DFT results

BuOH adsorbed on W(110), with half a layer of O in threefold hollows (2×1), coverage 0.88 per nm², intact
functional: r2SCAN+rVV10
min. d(O–W), adsorbate O to surface W: 2.23 Å
largest change in d(C–O) from the free to the adsorbed molecule: 0.030 Å
largest change in d(O–H) from the free to the adsorbed molecule: 0.014 Å
largest change in d(C–H) from the free to the adsorbed molecule: -0.011 Å